First-principles data

crystal  symmetry  case  functional  remark  suppression of the phonon thermal conductivity at 300 K [%]  defect contribution to the thermal resistivity at 300 K [m K/kW]
cubic BAs  F-43m  F on As's site, neutral, F relaxed off the site, 1e20 defects/cm³  PBEsol (partly with r²SCAN force constants) + T-matrix and Boltzmann transport  the same calculation in r2SCAN missed its lab check; from a small supercell, whose images affect the defect strongly  92  9.6